DFT results

a collision-limit estimate on CCSD(T)//PBE0-D3(BJ) run on gas-phase reaction PbMe2 → PbMe + Me (remark: not checked against measurements; spin-orbit coupling is treated only roughly) finished: log10 of the upper-bound first-order rate constant (s⁻¹) in the high-pressure limit at 200 °C = -2.7, log10 of the upper-bound first-order rate constant (s⁻¹) in the high-pressure limit at 300 °C = 0.8, log10 of the upper-bound first-order rate constant (s⁻¹) in the high-pressure limit at 400 °C = 3.2
optB86b-vdW on r2SCAN geometries run on WSi2 [I4/mmm], Co migration by the vacancy mechanism, on Si's site, paired with a vacancy of Si, rich limits set by the pure elements or spontaneous vacancies, ignoring other compounds (remark: the same calculation in r2SCAN missed its lab check; may not be converged with the cell's size; the lone guest isn't fully relaxed; diffusion in real samples may be far faster) finished: Ea for diffusion, equilibrium cv, W-rich = 1.86 eV, Ea for diffusion, equilibrium cv, Si-rich = 2.33 eV
HSE06 on r2SCAN geometries run on amorphous InGaZnO4 (cooled at 3 K/ps), In atom (bonded to 6 O; 3.89 Å from the defect) at interstitial H (charge -1; as H on metal; nearest metals Zn at 1.5 Å, Ga at 2.5 Å, Ga at 2.7 Å, In at 2.9 Å and Ga at 3.0 Å) (remark: such values missed their lab check, which had only other elements; a learned potential made the glass; usually not the lowest form at this charge; includes a lasting rearrangement of the glass) finished: ¹¹⁵In nuclear quadrupole coupling constant (C_Q) = 218 MHz
r2SCAN+rVV10 run on AlN(0001) with 0.75 ML OH and 0.25 ML H2O on the top-layer Al atoms, band of the O-H stretch of hydrogen-bonded OH2 bonded to Al (the 4th highest in wavenumber of 6 such; one mode per cell), 1.0 nm² cell (remark: the slab has an unscreened polarization field; noisy force constants; rough for a hydrogen-bonded group) finished: band position with Morse anharmonic correction = 2461 cm⁻¹
PBEsol on r2SCAN+rVV10 geometries run on Pca2_1 ZrO2 (111) slab in vacuum (5 cation layers), polar axis c, with 1 × (O replaced by 2 F) on each face per 46 Å² cell (remark: not checked against measurements; it may have no barrier to the lower form; only metastable) finished: vacuum level step across the film (positive-polarization side minus negative-polarization side) = -1.15 eV
HSE06 (relaxed in HSE06) run on interstitial O in amorphous In-Ga oxide (In:Ga = 2:1), at a site where it rests at charge 0 as a peroxide ion, with O bonded to In at 2.18 Å, In at 2.23 Å, In at 2.26 Å, and O bonded to In at 2.17 Å, In at 2.43 Å, In at 2.56 Å (remark: a learned potential made the glass; not checked against measurements, and a related check on crystals missed; one site in one model) finished: effective correlation energy U_eff = -0.89 eV
ωB97X-D3(BJ) run on transition state of the gas-phase protolysis CoCp(CO)2 + HCOOH → Co(HCOO)(CO)2 + CpH, singlet path finished: interatomic distance R(Co-C) of the cleaving bond = 2.08 Å, bond order (Mayer) of the Co–C bond undergoing cleavage = 2.16, interatomic distance R(H-O) of the cleaving bond = 1.54 Å, bond order (Mayer) of the H–O bond undergoing cleavage = 0.27, r(Co–O) for the bond being formed = 2.72 Å, Mayer's bond order for the nascent cobalt-oxygen bond = 0.15
HSE06 run on c-In2O3, Ga_In–Va_In, charge 0, spin 1/2, on the In site with 6 O at a mean 2.19 Å and the In site with 6 O at a mean 2.19 Å, about C1 symmetry, nucleus: In with 6 O at 2.09 to 2.49 Å, 2.49 Å from the atom with the most spin finished: CQ(¹¹⁵In) = 277 MHz, ηQ = 0.27, Voronoi atomic spin population ρ = -0.001 electrons, s-orbital spin population in the atom's PAW sphere = -0.001 electrons, PAW-sphere p spin population of the atom = -0.001 electrons, integrated d spin density inside the atomic PAW sphere = 0.001 electrons
r²SCAN run on non-crystalline In–Ga–Zn oxide with [In]:[Ga]:[Zn] = 1:4:1, Ga atom (neighbours O at 1.83, 1.86, 1.88 and 1.91 Å; nearest metal Ga at 2.99 Å; 3.99 Å from the defect) at an O vacancy (charge +2; the missing O was bonded to 1 In and 2 Ga; nearest metals Ga at 2.6 Å, In at 2.7 Å, Ga at 3.1 Å, Ga at 3.3 Å and Zn at 3.4 Å) (remark: not checked against measurements; a learned potential made the glass; includes a lasting rearrangement of the glass; without the cell's charged background, about 0.2 eV higher per unit of positive charge; with the core hole its sign may differ) finished: Ga 1s binding energy shift without final-state effects, relative to the Ga average in the defect-free film = 0.37 eV, initial-state Ga 1s core-level binding energy shift relative to the same atom in the defect-free structure = 0.22 eV
LAK run on AlLu2Si2 [Immm], r2SCAN structure, axes a < b < c finished: Sharvin conductance per unit area through the (111) plane = 0.519 ×10¹⁵ S/m²
r2SCAN-D4//ωB97X-D3(BJ) run on gas-phase TaF5(CO) fragmenting into TaF4(CO) and atomic fluorine (remark: not checked against measurements) finished: bond strength (BDE, 0 K) = 5.80 eV
ωB97X-D3(BJ) run on gaseous Nb(NMe2)⁺, quartet, cation of: (dimethylamido)niobium finished: distance between the niobium and nitrogen atoms = 1.873 Å
r2SCAN with half a core hole run on non-crystalline In–Ga–Zn oxide with [In]:[Ga]:[Zn] = 10:1:1, O atom (neighbours Zn at 1.94 Å (which has 4 O), In at 2.03 Å (4 O), In at 2.03 Å (6 O)), defect-free, quenched sample 4, rearranged to a lower form, 1 eV broadening, energy scale calibrated to ZnO's measured peak (remark: such values missed their lab check; a learned potential made the glass) finished: O K-edge absorption threshold (taken at a cross-section of 0.25 Mb) = 531.22 eV, centroid energy of the O K-edge absorption spectrum between 528 and 548 eV = 538.48 eV, energy position of peak 1 of 2 in the O K-edge X-ray absorption near-edge structure = 533.5 eV, energy of the 2nd of 2 maxima in the oxygen K-edge X-ray absorption spectrum = 536.2 eV
PBEsol run on Ni at the coincidence interface of Cu(111) with N-terminated WC-type TaN(0001), one solute atom per 0.66 nm², matched at 4:3 surface cells, rotated by 30°, TaN strained by -0.6% and -0.6% (remark: the same calculation in r2SCAN missed its lab check; an idealized interface, with no sites tried inside the TaN; the fracture surfaces are metastable) finished: Rice-Wang embrittlement energy per solute atom, signed negative for embrittlers and positive for cohesion enhancers, solute ending up on the Cu fracture surface = 0.20 eV
transition-state theory on rev-vdW-DF2//r2SCAN+rVV10 run on amorphous SiO2 with a surface OH concentration of 4.1 per nm², reaction OH* + aniline → NHPh* + H2O (surface group's replacement), 1.45 nm² cell (remark: not checked against measurements; a higher saddle may lie on the way; one patch of a glass that a learned potential made) finished: log10 k (s⁻¹) for barrier crossing from the adsorbed state, 100 °C = -6.6, log10 k (s⁻¹) for barrier crossing from the adsorbed state, 200 °C = -2.6, log10 k (s⁻¹) for barrier crossing from the adsorbed state, 300 °C = -0.1, log10 k (s⁻¹) for barrier crossing from the adsorbed state, 400 °C = 1.7
r2SCAN with a full core hole run on amorphous In-Zn mixed oxide with a molar In-to-Zn ratio of 1:3, O atom (of a hydroxyl; neighbours Zn at 1.98 Å (which has 4 O), In at 2.17 Å (5 O), Zn at 2.33 Å (5 O); H at 0.996 Å; 1.0 Å from the defect) at interstitial H (charge +1; as a hydroxyl; nearest metals Zn at 2.5 Å, In at 2.6 Å, Zn at 2.6 Å, Zn at 2.6 Å and Zn at 2.6 Å), 1 eV broadening, energy scale calibrated to ZnO's measured peak (remark: such values missed their lab check; a learned potential made the glass) finished: O K-edge absorption threshold (taken at a cross-section of 0.25 Mb) = 533.50 eV, centroid energy of the O K-edge absorption spectrum between 528 and 548 eV = 539.34 eV, energy position of peak 1 of 2 in the O K-edge X-ray absorption near-edge structure = 535.1 eV, energy of the 2nd of 2 maxima in the oxygen K-edge X-ray absorption spectrum = 539.0 eV
DD-PBE0 on HSE06 geometries run on monoclinic HfO2 [P21/c], N_O, charge +2, spin 1/2, on the O site with 3 Hf at a mean 2.08 Å, about C1 symmetry, nucleus: Hf with 6 O at 2.05 to 2.23 Å and 1 N at 2.24 Å, 2.24 Å from the atom with the most spin finished: Voronoi atomic spin population ρ = -0.005 electrons
LC-ωPBE-D3(BJ)/SMD//B3LYP-D4 with no outer waters and a literature proton hydration energy run on the aqueous half-reaction [Pd(OH)2(H2O)4]²⁺ + 2 e⁻ ⇌ [Pd(OH)2(H2O)2] + 2 H2O (remark: the same calculation in ωB97M-V/SMD missed its lab check; the method's mean absolute error on like measurements is 0.44 V) finished: E°_red (vs. SHE) = 1.82 V
LAK + Boltzmann transport with a constant relaxation time run on KB6 [Pm-3m], r2SCAN structure (remark: the same calculation in r2SCAN missed its lab check on Hall coefficients for a constant mean free path) finished: ordinary low-field Hall coefficient RH at 295 K (negative for electrons) = 3.15 ×10⁻¹⁰ m³/C
HSE06 on r2SCAN+rVV10 geometries run on layered hexagonal (held flat) ZnO with Mg on 41.7% of the cation sites, stress-free, one quasi-random Zn28Mg20O48 cell (remark: not checked against measurements) finished: energy relative to the wurtzite phase = 49.5 meV per formula unit
LAK on r2SCAN geometries run on amorphous In-Ga-Zn oxide (In:Ga:Zn = 1:1:2), O atom (bonded to 2 In and 2 Zn; 3.68 Å from the defect) at an O vacancy holding two H (charge +2; as one H on metal and a hydroxyl; the missing O was bonded to 3 In and 1 Zn; nearest metals Zn at 1.9 Å, In at 2.0 Å, In at 2.3 Å, In at 2.9 Å and Zn at 3.7 Å) (remark: such values missed their lab check; a learned potential made the glass) finished: oxygen-17 quadrupolar coupling C_Q = -2.24 MHz
r2SCAN ΔSCF on r2SCAN+rVV10 geometries run on amorphous Al2O3 with 7.2 OH per nm², C atom (bonded to O and 2 C; C-O 1.25 Å, C-C 1.39 to 1.54 Å) of intact adsorbed hexafluoroacetylacetone (enol), coverage 0.90 per nm² (remark: its lab check passed, but had no case like this; one small patch, and a learned potential made the glass; the surface is metastable, as it has a lower form; less sure, as electrons probably drifted into a level that the hole pulls down) finished: C 1s BE (vs. E_vac of the adsorbate-free surface, one-point calibration to experiment) = 293.07 eV
RPBE on rescaled r2SCAN geometries run on Ir [Fm-3m], free-standing 0.68 nm thick (110) film, 5 atomic layers, with 9.5 H atoms/nm² adsorbed in an ordered layer on the top face (remark: this method missed its lab check on elements' work functions) finished: mean work function φ (upper and lower surfaces) = 5.11 eV
DD-RSH-CAM run on B4C [Cm], Ge_C, on the 2a site with 6 B neighbours at a mean 1.74 Å finished: distance between Ge and its nearest neighbor B in the 0 charge state = 1.85 Å, Ge off-site displacement, q = 0 = 0.22 Å, distance between Ge and its nearest neighbor B in the -2 charge state = 1.90 Å, Ge off-site displacement, q = -2 = 0.33 Å
r2SCAN + T-matrix and Boltzmann transport run on diamond cubic Si [Fd-3m], N_i, charge +1, no free-carrier scattering, 1e20 defects/cm³ (remark: this method missed its lab check on dopants that give free carriers; rough, as an atom is too loosely held to be harmonic) finished: avg. phonon-defect scattering rate (ΔIFC only, f = 1 THz) = 0.72 ns⁻¹, avg. phonon-defect scattering rate (ΔIFC only, f = 1.5 THz) = 7.3 ns⁻¹, avg. phonon-defect scattering rate (ΔIFC only, f = 2 THz) = 140 ns⁻¹, avg. phonon-defect scattering rate (ΔIFC only, f = 3 THz) = 42 ns⁻¹, avg. phonon-defect scattering rate (ΔIFC only, f = 4 THz) = 82 ns⁻¹, avg. phonon-defect scattering rate (ΔIFC only, f = 6 THz) = 90 ns⁻¹
r2SCAN + Boltzmann transport with a constant relaxation time run on V2CAs [P63/mmc], r2SCAN structure (remark: this method missed its lab check on Hall coefficients for a constant mean free path) finished: ordinary Hall coefficient for B ∥ a and ωcτ ≪ 1 at 295 K (RH < 0 for electrons) = -1.85 ×10⁻¹⁰ m³/C, ordinary Hall resistivity per unit field ρH/B at 295 K for weak B along c (negative for electron-like conduction) = -2.21 ×10⁻¹⁰ m³/C, ordinary Hall effect (OHE) coefficient averaged over orientations at 295 K (weak field, negative for electrons) = -1.97 ×10⁻¹⁰ m³/C
B3LYP-D4/C-PCM with no outer waters run on aqueous NH2OH, singlet, protonated at O on N; ligand, in any protonation state: hydroxylamine finished: O–H bond length of the H with the most positive partial charge = 0.969 Å, ZPVE = 104.1 kJ/mol
r2SCAN ΔSCF run on amorphous In-Ga-Zn oxide (In:Ga:Zn = 3:1:2), random atom, defect-free (remark: not checked against measurements; a learned potential made the glass) finished: site-averaged oxygen 1s core-electron binding energy shift (ΔCEBE) for the 5 sites bonded to 2 indium and 1 zinc atoms, relative to the oxygen mean in the defect-free film = -0.36 eV, site-averaged oxygen 1s core-electron binding energy shift (ΔCEBE) for the 4 sites bonded to 2 indium and 2 zinc atoms, relative to the oxygen mean in the defect-free film = -0.10 eV, ΔEB(O 1s) relative to the O average in the defect-free film (mean of the 5 sites coordinated to 3 In) = -0.41 eV, site-averaged oxygen 1s core-electron binding energy shift (ΔCEBE) for the 3 sites bonded to 3 indium and 1 gallium atoms, relative to the oxygen mean in the defect-free film = -0.38 eV, site-averaged oxygen 1s core-electron binding energy shift (ΔCEBE) for the 11 sites bonded to 3 indium and 1 zinc atoms, relative to the oxygen mean in the defect-free film = -0.03 eV, O 1s core-level shift (CLS) averaged over the 7 sites with 1 In, 1 Ga and 1 Zn as bonded neighbours, referenced to the mean O binding energy in the defect-free film = 0.08 eV
HSE06 run on freestanding monolayer h-BN with Cu substituted at the B site (remark: such values missed their lab check) finished: transition level ε(0/-1) measured from the VBM = 2.85 eV, vacuum-referenced (0/-1) charge transition level = -3.72 eV
r2SCAN+rVV10 run on Pca2₁ ZrO2 with 3.12% Ba on cation sites, compensated by vacancies on 1.56% of O sites, (001) film at 0% biaxial strain, one quasi-random Zr31BaO63 cell, lowest unconstrained path found for polarization reversal in 32 formula units (remark: not checked against measurements) finished: ferroelectric switching barrier = 35.5 meV per formula unit
transition-state theory on HSE06-D3(BJ)//r2SCAN+rVV10 run on a-Si3N4 with 4.3 NH2/nm² and 4.3 NH/nm², reaction [C5H7O2]* + WCl5 → Cl* + [C5H7O2]WCl4 at a full inhibitor layer of acetylacetone (enol) (bound by Hacac + NH2* → C5H7O2* + NH3; 3.4 per nm²), 1.16 nm² cell, gas at 10 Pa (remark: not checked against measurements; a higher saddle may lie on the way; from a constrained structure, not a true saddle; its edge-sharing tetrahedra may be unusually reactive; one patch of a glass that a learned potential made; the slab has a lower form; with estimated vibrations) finished: log10 of the site-normalized net reaction rate in s⁻¹ at 250 °C, with competing channels neglected = -29.7, log10 of the site-normalized net reaction rate in s⁻¹ at 400 °C, with competing channels neglected = -22.6, log10 of the site-normalized net reaction rate in s⁻¹ at 550 °C, with competing channels neglected = -18.9
optB88-vdW//rev-vdW-DF2 run on the reaction CH2NCHC(CH2)O* → CH2C(O)CHNCH* + H* on Cu(111) (remark: not checked against measurements) finished: reaction energy with each species adsorbed separately = 0.78 eV